DFT results

Crystal; Space group; Theory; Result; measured
Rb3(B12H12)At; R-3m, no. 166; r2SCAN meta-GGA; "hole mass (in the ab plane) 2.5 m_e; hole mass (along c) 2.4 m_e"; -
CdH10C8O12; P-1, no. 2; r2SCAN+rVV10 shifted to the HSE06 gap; "onset of direct absorption at 1 per μm 4.25 eV; computed onset above band gap 0.15 eV; onset of direct absorption at 10 per μm 4.39 eV; direct absorption at 589 nm 0.00 per μm; efficiency of an ideal solar cell 0.5 μm thick by direct absorption 0.0 %"; -
graftonite-type Mn3(PO4)2; P2_1/c, no. 14; r2SCAN+U; "shear modulus 37.8 GPa; Young's modulus 98.4 GPa; Poisson ratio 0.30; density 3.76 g/cm³; hydrostatic bulk modulus 82.5 GPa; universal anisotropy index 0.31"; Mn3(PO4)2 (phase not stated): density = 3.798 g/cm³ (X-ray cell)
strontium chromium oxide SrCr10O15; Cmce, no. 64; r2SCAN+U; "shear modulus 85.1 GPa; Young's modulus 219 GPa; Poisson ratio 0.29; density 5.16 g/cm³; hydrostatic bulk modulus 173 GPa; universal anisotropy index 0.07"; -
gadolinium yttrium ruthenium silicide GdYRu2Si4; Pm, no. 6; r2SCAN meta-GGA; "plasma frequency 3.68 eV; rms Fermi velocity 4.84 ×10⁵ m/s; resistivity times mean free path 19.8 ×10⁻¹⁶ Ω m²; lowest plasma frequency 2.79 eV; highest plasma frequency 4.18 eV; resistivity times mean free path along best axis 15.6 ×10⁻¹⁶ Ω m²"; -
intermetallic Cu2NiAl; P4/mmm, no. 123; r2SCAN meta-GGA; "mean Bader basin volume (Cu) 13.0 Å³; mean Bader basin volume (Ni) 14.2 Å³; mean Bader basin volume (Al) 6.3 Å³"; -
magnesium iron oxide Mg10FeO11; P-1, no. 2; r2SCAN+U; "mean Bader charge (Mg) 1.74 e; mean Bader charge (Fe) 1.39 e; mean Bader charge (O) -1.71 e"; -
barium lead fluoride BaPbF6; R-3, no. 148; r2SCAN shifted to the HSE06 gap; "onset of direct absorption at 1 per μm 5.52 eV; computed onset above band gap 0.16 eV; onset of direct absorption at 10 per μm 6.01 eV; direct absorption at 589 nm 0.00 per μm; efficiency of an ideal solar cell 0.5 μm thick by direct absorption 0.0 %"; -